Simulation summary

compound	theory	valence band offset of the film with respect to the substrate [eV]	conduction band offset of the film with respect to the substrate [eV]
Pm-3m Na3OCl(100) on P4mm BaTiO3(100)	r²SCAN+rVV10 with HSE06 band edges	-0.460	-0.0836
P42/mnm MgTa2O6(101)/R-3m B(01-12), fit 2	r²SCAN+rVV10 with HSE06 band edges	-4.10	-1.71
P3121 Te(10-10)/I-42d AgAlSe2(101)	r²SCAN+rVV10 with HSE06 band edges	0.890	-1.01
P-4m2 Ga2AsP(112) [zincblende (110)]/P-43m Cu3TaS4(110)	r²SCAN+rVV10 with HSE06 band edges	1.05	-0.0352